DFT results

a-HfO<sub>2</sub> covered by largely disordered AuCr, with 2 interfacial O atoms per nm² by r2SCAN with HSE06 band edges (remark: a learned potential made the glass; doubtful) → hole barrier height 3.377 eV
SrSn(010) [Cmcm] deposited on Ru(10-10) [P6<sub>3</sub>/mmc] by r2SCAN+rVV10 → work of separation (WoS) 2.15 J/m2, shortest interatomic distance across the interface 2.75 Å, contact potential -2.75 eV
Zr<sub>2</sub>Ga/InAlAs<sub>2</sub>(001) metal-semiconductor junction by r2SCAN with HSE06 band edges (remark: this method failed its lab check) → electron barrier height 0.55 eV, hole barrier height 0.81 eV
K<sub>0.5</sub>Ag<sub>0.5</sub>Ta<sub>0.75</sub>Sb<sub>0.25</sub>O<sub>3</sub>–La<sub>0.5</sub>Bi<sub>0.5</sub>Ga<sub>0.75</sub>Sc<sub>0.25</sub>O<sub>3</sub> heterointerface (substrate: SrTiO<sub>3</sub>(001)) by a dielectric-dependent hybrid with spin–orbit coupling (remark: this method failed a lab check: barrier for electrons) → E<sub>c</sub>(second layer) - E<sub>c</sub>(first layer) 0.797 eV
Fd-3m Ti2C(111) on P-3m1 BaMg2As2(0001) by r2SCAN+rVV10 (remark: this method failed a lab check: work of separation) → work of separation (WoS) 2.06 J/m2
Fm-3m NdS(100) on P-3m1 La2O3(0001) by r2SCAN+rVV10 (remark: this method failed a lab check: work of separation) → work of separation (WoS) 0.84 J/m2
K/AlP(110) metal-semiconductor junction by r2SCAN → interfacial energy γ 0.38 J/m2
Er/β-Ga<sub>2</sub>O<sub>3</sub>(010) metal-semiconductor junction by r2SCAN with HSE06 band edges (remark: this method failed its lab check; 4f levels left out) → electron barrier height 0.03 eV, hole barrier height 4.16 eV
Be(10-10) [P6<sub>3</sub>/mmc] deposited on Pd<sub>2</sub>Ge(11-21) [P-62m] by r2SCAN+rVV10 → work of separation (WoS) 2.96 J/m2, shortest interatomic distance across the interface 2.21 Å, contact potential -0.34 eV
Pm-3m ScPt3(111) on P63/mmc TaS2(0001) by r2SCAN+rVV10 → work of separation (WoS) 2.21 J/m2, shortest interatomic distance across the interface 2.37 Å, contact potential -1.29 eV
MgSiN<sub>2</sub>(100) (β-NaFeO2 type)/Pd(111) interface by r2SCAN+rVV10 with HSE06 band edges → electron barrier height 3.62 eV
TmMg(110) [Pm-3m]/Ca<sub>2</sub>GeO<sub>4</sub>(010) [Pnma] interface by r2SCAN+rVV10 with HSE06 band edges (remark: this method failed a lab check: a barrier's change between two metals on one substrate; 4f levels left out) → electron barrier height 0.31 eV, hole barrier height 5.14 eV
Ti<sub>2</sub>N/β-Ga<sub>2</sub>O<sub>3</sub>(100) metal-semiconductor junction by r2SCAN → interfacial energy γ -1.78 J/m2
LiRhO<sub>2</sub>(0001) [R-3m] deposited on Al<sub>2</sub>O<sub>3</sub>(01-12) [R-3c] by r2SCAN+rVV10 → work of separation (WoS) 1.10 J/m2, shortest interatomic distance across the interface 1.81 Å, interface dipole (ID) -2.48 eV
MoSi<sub>2</sub>(001) [I4/mmm] deposited on HfO<sub>2</sub>(010) [Pbca] by r2SCAN+rVV10 (remark: this method failed a lab check: work of separation) → work of separation (WoS) 1.86 J/m2
CaZrO<sub>3</sub>(001) (orthorhombic perovskite type)/Pt(111) interface by r2SCAN+rVV10 with HSE06 band edges → electron barrier height 2.60 eV
YNi<sub>2</sub>(111) [Fd-3m]/SrGeTeO<sub>6</sub>(0001) [P312] interface by r2SCAN+rVV10 with HSE06 band edges (remark: this method failed a lab check: a barrier's change between two metals on one substrate) → electron barrier height -0.02 eV, hole barrier height 5.27 eV
ScGe<sub>2</sub>(021) [Cmcm] deposited on Bi<sub>2</sub>O<sub>2</sub>Se(103) [I4/mmm] by r2SCAN+rVV10 (remark: this method failed a lab check: work of separation) → work of separation (WoS) 1.29 J/m2
GaPSb (Sb fraction 0.625)–GaAsP (P fraction 0.1875) heterointerface (substrate: GaAs(001)) by HSE06 with spin–orbit coupling → E<sub>c</sub>(second layer) - E<sub>c</sub>(first layer) -0.157 eV, E<sub>v</sub>(first layer) - E<sub>v</sub>(second layer) 0.697 eV, calculated band gap E<sub>g</sub> of the first layer 0.919 eV, calculated band gap E<sub>g</sub> of the second layer 1.459 eV
Pm-3n Mo3Si(100) on Pm-3m YMg(100) by r2SCAN+rVV10 → work of separation (WoS) 2.94 J/m2, shortest interatomic distance across the interface 2.66 Å, contact potential 1.06 eV
C2/m Ni3Sn4(001) on Pnnm In4Se3(010) by r2SCAN+rVV10 (remark: this method failed a lab check: work of separation) → work of separation (WoS) 0.62 J/m2
VNi<sub>2</sub>Ga/InAs(110) metal-semiconductor junction by r2SCAN → interfacial energy γ 0.70 J/m2
InAlAs (In fraction 0.8125)–AlSb heterointerface (substrate: InAs(001)) by HSE06 with spin–orbit coupling → E<sub>c</sub>(second layer) - E<sub>c</sub>(first layer) 1.125 eV, E<sub>v</sub>(first layer) - E<sub>v</sub>(second layer) -0.294 eV, calculated band gap E<sub>g</sub> of the first layer 0.589 eV, calculated band gap E<sub>g</sub> of the second layer 1.419 eV
SiGe (Ge fraction 0.9375)–SiGe (Ge fraction 0.78125) heterointerface (substrate: Si<sub>0.0625</sub>Ge<sub>0.9375</sub>(110)) by HSE06 with spin–orbit coupling → E<sub>c</sub>(second layer) - E<sub>c</sub>(first layer) -0.014 eV, E<sub>v</sub>(first layer) - E<sub>v</sub>(second layer) 0.107 eV, calculated band gap E<sub>g</sub> of the first layer 0.782 eV, calculated band gap E<sub>g</sub> of the second layer 0.876 eV